Computed values

At the DFT-LDA level, SrPd2Ge2 in I4/mmm shows an electronic DOS in a window of about ±0.2 eV centered on the Fermi energy of 0.560 states/eV per atom.
According to DFT (PBEsol), AuAg in Pmmn has an electronic DOS in a window of about ±0.2 eV centered on the Fermi energy of 0.297 states/eV per atom.
According to DFT (PBEsol), a (100) slab of Ni2MnGa in I4/mmm (5.6 Å film) has an electronic DOS in a window of about ±0.2 eV centered on the Fermi energy of 0.673 states/eV per atom, a spin polarization P close to the Fermi level of -29.57 % and a highest spin moment of any atom of 3.660 μB.
At the WC level, a slab model of the (110) surface of nickel monoaluminide (NiAl) (about 12 Å thick) shows an electronic DOS in a window of about ±0.2 eV centered on the Fermi energy of 0.490 states/eV per atom.